A thin (11-20)-oriented layer of MgCu2Se2 (film thickness ~8 Å, plane indexed on the ordered lattice) was studied in DFT (LDA), where its ionization energy equals 5.0 eV.

Ta_Nb (6-fold site) in triclinic NbSeO5 (P1) (1/4 substitution) was studied in DFT (r2SCAN), where its lattice constant a equals 5.212 Å, its lattice constant b equals 5.718 Å, its lattice constant c equals 7.394 Å, its mean distance from the doped site to its 6 nearest neighbours equals 1.984 Å and its change in volume per atom equals -0.134 %.

The (010) surface of monoclinic Cd5SSe2Te2 (Cm) (8.8-Å-thick slab) was studied in PBEsol+D3, where its computed band gap equals 1.5 eV.

hexagonal CrRu2 (P63/mmc) was studied in DFT (PBEsol), where its computed band gap equals 0.0 eV.